DFT results

| Compound | Symmetry | Functional | Result |
|---|---|---|---|
| Y3Se4 | I4/mmm | r2SCAN | average volume per atom 26.7 Å³ per atom |
| AlGaZnO4 | Imma | evGW0 from r2SCAN | evGW0 direct band gap 6.45 eV |
| PaNBr | R-3m | optB86b-vdW | E_form -1.84 eV/atom |
| ordered Cd0.2Zn0.8Te | I-4 | the study of doping limits (r2SCAN+rVV10, against HSE06's band edges) | p-type doping limit relative to the valence band maximum -0.52 eV; n-type doping limit (E_CBM − E_F) 0.34 eV |
| Ga3Fe2Mn4 (01-13) | P-3m1 | r2SCAN | γ_surf 1.46 J/m2 |
| Sc5Se6 | C2/m | r2SCAN | shear modulus of elasticity 49 GPa; modulus of elasticity 119 GPa |
| NiFeAs4 | P21/c | r2SCAN | average volume per atom 15.8 Å³ per atom |
| Ga2Te5 | I4/m | DD-r2SCANH with spin-orbit coupling | smallest vertical gap relative to the band gap E_g, both from DD-r2SCANH 0.03 eV |
| NbZrSrBaO6 | F-43m | r2SCAN | frequency of the highest optical mode at q = 0 neglecting LO–TO splitting 777 cm⁻¹ |
| La2PdAl4Ge2 | I4/mmm | r2SCAN | bulk modulus K 83 GPa |
| Pd8Si (110) | I4/mmm | r2SCAN | γ_surf 1.45 J/m2 |
| PtLi2O2 | Immm | r2SCAN | crystallographic density D_x 7.66 g/cm3; ΔE vs. competing phases 27 meV per atom; E_coh per atom 4.37 eV/atom |